First-principles data

LAK run on substitutional Si on the Hf site in the TiN(111)/m-HfO2(001)/TiN(111) metal–insulator–metal stack, interface 1, 2.4 Å from the electrode's outermost plane, site with 6 O neighbours, 6.3×10¹³ per cm² (remark: one site in one model; the defect moves or rebonds away from this site; another form of the defect shifts it differently; only its sign was checked against measurements) finished: shift of the electron barrier (positive if the effective work function rises) = 0.23 eV
HSE run on Al-for-Ti substitution in the TiN(001)/a-ZrO2/TiN(001) stack (excess O: 5.2 nm⁻²), outermost electrode layer at interface 1, site coordinated by 5 N + 1 O, 8.6×10¹³ cm⁻² (remark: one site in one model; another form of the defect shifts it differently; only its sign was checked against measurements) finished: shift of the electron barrier (positive if the effective work function rises) = 0.04 eV
r²SCAN run on interstitial F in a stack of amorphous SiO2 between TaN(001) electrodes with 4.0 extra O per nm², N = 8.0×10¹³ cm⁻², 1.7 Å from the electrode's outermost plane at interface 1 (remark: one site in one model; only its sign was checked against measurements) finished: shift of the electron barrier (positive if the effective work function rises) = 0.25 eV
r²SCAN run on one W atom replacing Mo in the Mo(110)/a-Al2O3/Mo(110) structure with 6.2 added O per nm², outermost electrode layer at interface 1, site coordinated by 6 Mo + 3 O, 8.9×10¹³ cm⁻² (remark: one site in one model; another form of the defect shifts it differently; only its sign was checked against measurements) finished: shift of the electron barrier (positive if the effective work function rises) = -0.01 eV
GGA-PBEsol run on La substituting for Si in a stack of a-HfO2 and a-SiO2 between TiN(001) electrodes, with 1.7 extra O per nm², 3.5 Å from the electrode's outer plane at interface 2 (with the amorphous SiO2), in the amorphous SiO2, at a site bonded to 4 O, 8.6×10¹³ per cm² (remark: one site in one model; the defect moves or rebonds away from this site; includes another atom's leaving its site; only its sign was checked against measurements) finished: shift of the electron barrier (positive if the effective work function rises) = 0.63 eV